First-principles data

The (011) surface of AgAlTeSe (space group I212121) (ending in Ag over Te and, on the other side, ending in Se over Al) was studied in r2SCAN+rVV10, where its mean surface energy equals 0.43 J/m² and its mean tensile surface stress averaged over directions equals 0.2 N/m.

a cobalt monoboride(001) slab (space group Pnma) (CoB termination above CoB) was studied in DFT (r2SCAN), where its surface energy equals 3.2 J/m2.

Interstitial O in Zr3Y4O12 (space group P-1) (growth conditions giving the lowest defect formation energy) was studied in r2SCAN with HSE06 band edges, where its formation energy with Fermi level at valence band top (charge +2) equals 0.67 eV, its formation energy with Fermi level at valence band top (charge +1) equals 0.94 eV, its formation energy with Fermi level at valence band top (charge 0) equals 1.87 eV, its formation energy with Fermi level at valence band top (charge -1) equals 4.44 eV and its formation energy with Fermi level at valence band top (charge -2) equals 5.78 eV.

Within r2SCAN with HSE06 band edges, substitutional N on the O site in orthorhombic barium metasilicate (crystallographic site 4a located at 0.18, 0.28, 0.54) is found to have a unpaired electrons (charge +1) of 0.00, a unpaired electrons (charge 0) of 1 and a unpaired electrons (charge -1) of 0.00.

Within DD-RSH-CAM, a Br vacancy in Ba2AsSe3Br (space group Pnma) (remark: further charges may be stable) is found to have a transition level above valence band (+1/-1) of 2.43 eV and a transition level below conduction band (+1/-1) of 0.74 eV.

a GaSi64(100) slab (space group P-43m) (8 Si termination above GaSi8) was studied in DFT (r2SCAN), where its work function equals 4.8 eV.

Within DFT (r2SCAN), dilute substitutional O on the N site in Hf5C4N (space group Immm) is found to have a heat of solution at saturation of -0.04 eV and a change of volume of 0.7 Å³ per solute atom.

NpCdCl6 (space group C2/m) was studied in r2SCAN+rVV10, where its volume equals 27 Å³/atom.

Within r2SCAN+rVV10, the (001) surface of MgCdGe2As4 (space group I-4) (ending in half a plane of CdGe over 2 As, from the bulk band edges) is found to have an electron affinity of 4.3 eV.

Within hybrid DFT (HSE06), the (103) surface of Sr3Lu2O6 (space group I4/mmm) (ending in Sr over 2 O, from the bulk band edges) is found to have an electron affinity of -0.2 eV.

a Ni2Fe3(015) slab (space group Immm) (Ni2Fe3 termination above Ni2Fe3) was studied in DFT (r2SCAN), where its moment within spheres of topmost atoms (Fe) equals 3.14 μB and its moment within spheres of topmost atoms (Ni) equals 0.86 μB.

Within r2SCAN with HSE06 band edges, an O vacancy in ordered Zr0.5Ti0.5O2 (space group P2/c) (4g site at (0.24, 0.08, 0.59)) (remark: further charges may be stable) is found to have a unpaired electrons (charge +2) of 0.00, a unpaired electrons (charge +1) of 1 and a unpaired electrons (charge 0) of 0.00.